First-principles data

[AM05] CuLuO2 (R-3m, #166): m_e* = 0.60 m0
[r²SCAN+SOC] In2Cu9Ge (P4/mmm, #123), +2% (110) biaxial strain: near-Fermi-level density of states (DOS, window half-width ≈ 0.4 eV) = 0.298 states/eV per atom, total energy per atom referenced to zero strain = 7.312 meV atom⁻¹, average in-plane stress (σ_xx + σ_yy)/2 (tensile > 0) = 4.170 GPa
[r²SCAN+rVV10] Tl12Mn (Im-3, #204): net magnetic moment μ = 0.3 μB/atom
[PET-MAD-S 1.6+D3(BJ) (machine-learned potential)] B2AsBi (R3m), -2% uniaxial strain along [11-20]: total energy per atom referenced to zero strain = 4.538 meV atom⁻¹, uniaxial stress (tension positive) = -4.346 GPa